Simulation summary

## AgIn3P2Se2 (P-4m2)
DFT-r2SCAN results
Frohlich binding (hole): 13 meV
Frohlich binding (electron): 4 meV

## Cu2BeSnTe4 (I-4)
DFT-r2SCAN results
Frohlich binding (hole): 3 meV
Frohlich binding (electron): 2 meV

## wurtzstannite Cu2HgGeS4
DFT-r2SCAN results
Frohlich binding (hole): 16 meV
Frohlich binding (electron): 6 meV

## Ba3(BO3)As (P63/mmc)
DFT-r2SCAN results
Frohlich binding (hole): 109 meV
Frohlich binding (electron): 95 meV